Simulation summary

MACE-MPA-0 (machine-learned potential) gives Bi1 Ge2 Sb1 Se3 Te2 [#8] an atomic volume of 30.2 Å³/atom.

MACE-MPA-0 (machine-learned potential) gives Mg1 O4 Zn3 [#6] an atomic volume of 12.3 Å³/atom.